Simulation summary

[vdW-DF2] Ru(acac)3 adsorbed on bare Ru(0001), not dissociated, surface concentration 0.63E14 cm-2 (remark: partly dissociated, with a bond stretched by over 18%): shortest Ru(ads)–Ru(surf) bond = 2.72 Å